Calculated properties

hexagonal Ni₃La₂Ge (space group P-6m2, no. 187), biaxially strained by -0.5% in the (0001) plane by MACE-MPA-0 (machine-learned potential) → strain energy per atom 0.420 meV atom⁻¹, half-trace of the in-plane stress tensor (compression negative) -0.672 GPa
InGa2P2As (space group I-4m2), +3.6% biaxial strain in the (001) plane, other dimensions held by r²SCAN → strain energy per atom 28.30 meV atom⁻¹, half-trace of the in-plane stress tensor (compression negative) 5.190 GPa
BaPbI (space group R-3m), +1% uniaxial strain along [11-20] by r2SCAN+D3(BJ) → strain energy per atom 0.322 meV atom⁻¹, applied uniaxial stress (σ > 0 for tension) 0.236 GPa
SnGe (space group P3m1), +1.5% biaxial strain in the (11-20) plane by GFN1-xTB (tight binding) → strain energy per atom 3.824 meV atom⁻¹, half-trace of the in-plane stress tensor (compression negative) 1.404 GPa
tetragonal B₃As₂Sb (space group I-4m2, no. 119), biaxially strained by +2% in the (001) plane by MS2 → strain energy per atom 9.966 meV atom⁻¹, half-trace of the in-plane stress tensor (compression negative) 5.311 GPa
half-Heusler CoZrAs, biaxially strained by -2.4% in the (001) plane by LDA → strain energy per atom 21.27 meV atom⁻¹, half-trace of the in-plane stress tensor (compression negative) -9.332 GPa
tetragonal CdCuAgSiSe₄ (space group I-4, no. 82), +3.6% uniaxial deformation along [110], cell otherwise fixed by PBEsol → strain energy per atom 8.928 meV atom⁻¹, applied uniaxial stress (σ > 0 for tension) 3.324 GPa
AlGaN2 (space group R3m), +1.6% biaxial strain in the (0001) plane by r²SCAN → strain energy per atom 8.291 meV atom⁻¹, half-trace of the in-plane stress tensor (compression negative) 7.413 GPa
SnGeSi4 (space group I-4m2), +1.2% shear strain between [110] and [001] by PBEsol → strain energy per atom 0.611 meV atom⁻¹, shear stress σ_s 0.725 GPa
orthorhombic ordered Sn₀.₁Ge₀.₃Si₀.₆ (space group Imm2, no. 44), biaxially strained by +3% in the (100) plane by PBEsol → strain energy per atom 20.04 meV atom⁻¹, half-trace of the in-plane stress tensor (compression negative) 4.748 GPa
Mg2SeTe (space group R-3m), -0.8% biaxial strain in the (0001) plane by PBEsol → strain energy per atom 1.353 meV atom⁻¹, half-trace of the in-plane stress tensor (compression negative) -0.961 GPa
monoclinic CdCu₂GeSe₃Te (space group Cm, no. 8), -1% [010] uniaxial strain by MACE-MPA-0 (machine-learned potential) → strain energy per atom 0.387 meV atom⁻¹, applied uniaxial stress (σ > 0 for tension) -0.487 GPa
4H-GaSe, -1% [11-20] uniaxial strain by rVV10 → strain energy per atom 0.643 meV atom⁻¹, applied uniaxial stress (σ > 0 for tension) -0.808 GPa
monoclinic Mg₃CaSe₄ (space group Cm, no. 8), -3.6% uniaxial deformation along [010], cell otherwise fixed by r²SCAN → strain energy per atom 7.676 meV atom⁻¹, applied uniaxial stress (σ > 0 for tension) -2.458 GPa
tetragonal ordered Hg₀.₅Zn₀.₅Te (space group P-4m2, no. 115), (001) biaxial strain, ε_∥ = +3%, ε_⊥ = 0 by PBEsol → strain energy per atom 15.43 meV atom⁻¹, half-trace of the in-plane stress tensor (compression negative) 2.544 GPa
trigonal Ta₂SrBa₃O₉ (space group P-3m1, no. 164), biaxially strained by -2% in the (0001) plane by PET-OMat-S (machine-learned potential) → strain energy per atom 7.206 meV atom⁻¹, half-trace of the in-plane stress tensor (compression negative) -3.701 GPa